Calculated properties

formula  space group  case  theory  remark  result
the reaction HI* → H* + I* on Si-terminated TaSi2(10-12) precovered with 6.5 I per nm²  -  1.53 nm² cell  harmonic transition-state theory on r²SCAN+rVV10//rev-vdW-DF2  the same calculation in rev-vdW-DF2 missed its lab check on clean surfaces' barriers; the surface itself rearranges; an adsorbed state may be short-lived; the barrier may be too high, as the path starts above the reactants' lowest state; the layer rearranges into a higher form than its reference, and a lower one may exist; the search may have missed a lower arrangement of the layer  decadic logarithm of the forward rate coefficient in s⁻¹ at 200 °C -1.0; decadic logarithm of the forward rate coefficient in s⁻¹ at 300 °C 1.3; decadic logarithm of the forward rate coefficient in s⁻¹ at 400 °C 2.9
Sn-doped Σ5 (001) twist grain boundary of fcc Rh  -  taking the place of rhodium atoms, 2.77 solute atoms per square nanometre  LAK + Landauer transport  the same calculation in r2SCAN missed its lab check on pure metals' clean boundaries; may not be converged  increase in resistance-area product over the clean boundary 0.187 fΩ m²; Sharvin-corrected specific resistance 0.562 fΩ m²; R̄ 57.4 %; Landauer conductance per unit cross-sectional area 1.022 ×10¹⁵ S/m²
V_O centre in the near-interface region of the SiO₂/4H-SiC(1-100) system  -  at a depth of 0.4 Å in amorphous SiO₂ from interface 1, 2-fold coordinated by Si  HISS  one site in one model; one charge is only metastable; its rebonding leaves an atom further out short of a bond; involves a charge that breaks a bond of the interface's own; the same calculation in HSE06 missed its lab check  defect level (-1/-2) above EV of 4H-SiC 3.76 eV
bare monoclinic HfO2(-111)  -  Si atom (bonded to 3 H and Si) of intact adsorbed Si2H6, coverage 0.76 per nm²  PBEsol ΔSCF on r²SCAN+rVV10 geometries  its lab check passed, but had no case like this; at best metastable, as a reacted form is lower  BE(Si 2p3/2) relative to E_vac of the surface prior to adsorption (single-line experimental calibration) 104.90 eV
t-ZrO₂:K (P42/nmc) with 6.25% K on the cation sublattice and 4.69% charge-compensating V_O on the O sublattice  -  zero pressure, one Zr₃₀K₂O₆₁ SQS  DFT-PBEsol  the same calculation in r2SCAN+rVV10 missed its lab check; a more distorted form of the stress-free polar phase is lower; the tetragonal cell is distorted, and is tetragonal only on average; nearer to cubic than to tetragonal  relative energy (polar Pca2_1 phase = 0) -59.7 meV per formula unit
zinc-blende ZnSe  F-43m  Fe on Zn's site, net spin 5 μB at charge +1 and 4 μB at charge 0  DFT-HSE06  such values missed their lab check  spectral width of the emission at T = 0 K (e⁻ capture, initial q = +1) 0.19 eV
clean Mo(110)  -  I atom (in I3Ti; bonded to Ti, and to 3 Mo of the surface; one of 3 alike) of reacted TiI4 (split into I3Ti (on Mo) and I (on Mo)), 0.89 nm⁻² coverage  r²SCAN+rVV10  other products may be lower  I–Ti bond length 3.12 angstrom; closest I–Mo contact distance to the surface 2.87 angstrom; d_max(I–Mo) to the surface 2.95 angstrom; height above the topmost non-hydrogen atom of the adsorbate-free surface 2.4 angstrom
polar Pca2₁ phase of Hf₀.₅Zr₀.₅O₂ with 12.5 cat.% Sc and compensating vacancies on 3.12% of O sites  -  (001) epitaxial film, biaxial strain of -2%, alloy modelled by one Hf₁₄Zr₁₄Sc₄O₆₂ SQS, spatially uniform switching by oxygen transit through the metal planes, via Pbcm  r²SCAN+rVV10  not checked against measurements; the polar phase is strongly distorted  energy barrier to polarisation reversal, ΔEb 162.5 meV per formula unit; energy of the polarization-reversed state with respect to the starting state, for a fixed dopant arrangement 19.0 meV per formula unit; spontaneous polarization Ps (half the switched charge along c) 75.4 μC/cm²
Co atom inserted into amorphous Si₄O₅N₂  -  net charge +1, mean of the cells  DFT-r2SCAN  a learned potential made the glass  QTAIM charge of Co at the start of migration 0.71 e; total magnetic moment in the initial state of migration 2 Bohr magnetons; NN distance of Co (initial state, IS, of the migration path) 1.89 angstrom; strain energy of the glass in the initial state of migration 1.16 eV
monoclinic ZrO2  P21/c  N on O's site next to Si on Zr's site, charge 0, spin 1/2, on the O site with 4 Zr at a mean 2.21 Å, about C1 symmetry, nucleus: Zr with 6 O at 2.00 to 2.27 Å and 1 N at 2.86 Å, 2.86 Å from the atom with the most spin  r²SCAN on HSE06 geometries  this charge is never the stable one; the isotropic part lacks core polarization; in a test radical the isotropic part was over 25% off the all-electron value  ⁹¹Zr anisotropic hyperfine coupling constant b (A∥ = a + 2b) -1.31 MHz
Ir  Fm-3m  randomly placed Ru atoms on Ir sites, N_defects/N_sites = 12.0/100  DFT-PBEsol  -  smallest nearest-neighbour separation between ruthenium atoms 2.66 angstrom; shortest Ru–Ir distance 2.66 angstrom; smallest nearest-neighbour separation between iridium atoms 2.66 angstrom
amorphous InZnO_x (In/Zn = 5/1)  -  O atom (bonded to 3 In and 1 Zn; 3.86 Å from the defect) at interstitial H (charge +1; as a hydroxyl; nearest metals Zn at 2.5 Å, In at 2.6 Å, In at 2.6 Å, In at 3.0 Å and Zn at 3.2 Å)  DFT-r2SCAN  such values missed their lab check; a learned potential made the glass  ¹⁷O quadrupolar coupling constant C_Q -3.52 MHz; quadrupolar asymmetry 0.69